r²SCAN run on molybdenum disilicide (MoSi2) (space group I4/mmm, no. 139), antimony diffusion via vacancies, on Si's site, paired with a vacancy of Si (remark: not checked against measurements; may not be converged with the cell's size) finished: solute–vacancy binding energy (positive = attractive) = 1.04 eV
r²SCAN run on niobium monocarbide (NbC) (space group Fm-3m, no. 225), gallium diffusion via vacancies, on C's site, paired with a vacancy of C (remark: not checked against measurements) finished: solute–vacancy binding energy (positive = attractive) = -0.03 eV
optB86b-vdW on r²SCAN geometries run on hafnium mononitride (HfN) (space group Fm-3m, no. 225), lanthanum diffusion via vacancies, on Hf's site, paired with a vacancy of Hf (remark: not checked against measurements) finished: solute–vacancy binding energy (positive = attractive) = 0.03 eV
r²SCAN run on palladium silicide (Pd2Si) (space group P-62m, no. 189), germanium diffusion via vacancies, on Pd's site, paired with a vacancy of Pd (remark: not checked against measurements; the host rearranges differently round the pair and the lone vacancy) finished: solute–vacancy binding energy (positive = attractive) = 0.62 eV